First-principles data

At the DFT-PBEsol level, BeAg2TiSe4 [I-42m, no. 121] (keeping the BeAg2TiS4 lattice) (remark: without LO-TO splitting) shows a top zone-centre optical mode of 564 cm^-1.
According to MACE-MPA-0 (machine-learned potential), Nb<sub>5</sub>Cu [P4/mmm] (remark: without LO-TO splitting) has a top zone-centre optical mode of 208 cm^-1.
According to PET-OMAD-S (machine-learned potential), MgPb<sub>2</sub>S<sub>3</sub> [P3m1] (remark: without LO-TO splitting) has a top zone-centre optical mode of 362 cm^-1.
At the DFT-PBEsol level, Nb4Co [Fmmm] (remark: without LO-TO splitting) shows a top zone-centre optical mode of 246 cm^-1.
According to rVV10, ordered In<sub>0.5</sub>Ga<sub>0.5</sub>Se [P3m1] (applied [11-20]–[0001] shear of +1.5%) (remark: without LO-TO splitting) has a top zone-centre optical mode of 249 cm^-1.
At the DFT-HSE06 level, Sb<sub>3</sub>AlAs<sub>4</sub> [P3m1] (lattice parameters set to In<sub>3</sub>AlAs<sub>4</sub> values) (remark: without LO-TO splitting) shows a top zone-centre optical mode of 359 cm^-1.
According to DFT-r2SCAN, Ti6Nb2VZn3 [Cmmm] (+1.2% biaxial strain in the (001) plane) (remark: without LO-TO splitting) has a top zone-centre optical mode of 255 cm^-1.
According to DFT-r2SCAN, ordered RbBr<sub>0.5</sub>I<sub>0.5</sub> [R-3m] (remark: without LO-TO splitting) has a top zone-centre optical mode of 89 cm^-1.